Computed values

PBEsol predicts that Co3Ni in I4/mmm has a softest optical mode frequency at q = 0 (negative if unstable) of 209.9 cm^-1.
PBEsol predicts that Ti6CN2 in P42/mnm has a softest optical mode frequency at q = 0 (negative if unstable) of 96.90 cm^-1.
PET-OMat-S (machine-learned potential) gives Ni₇Fe₃ in C2/m, no. 12 a softest optical mode frequency at q = 0 (negative if unstable) of 121.2 cm^-1.
PET-MAD-S 1.6 (machine-learned potential) gives Mo₅Ta in P-3m1, no. 164 a softest optical mode frequency at q = 0 (negative if unstable) of 142.1 cm^-1.